Crystal & Symmetry & Theory & Result \\
\hline
Al1 N8 Ti7 & P4/mmm, no. 123 & r2SCAN meta-GGA & incompressibility 293 GPa \\
Sr3Ni26 & Cmmm & a learned potential, on a structure that the potential relaxed and DFT didn't & MLIP-relaxed volume (no DFT relaxation) 15.34 Å³/atom; formation energy from a machine-learning potential on its own relaxed structure without DFT relaxation 0.064 eV/atom; machine-learned force field energy above the hull of competing phases (MLFF-optimised geometry, not optimised by DFT) 77 meV per atom \\
I17 Li13 & C2, no. 5 & r2SCAN+D4 & frequency of the softest optical mode at the Brillouin-zone center 12 cm-1; max. Gamma-point phonon frequency (incl. LO/TO splitting) 286 cm-1; minimum principal static dielectric constant εs,min 15.16 \\
Mn4Al5Si3 & P4mm & r2SCAN+rVV10 & volume per atom 12.3 Å³/atom \\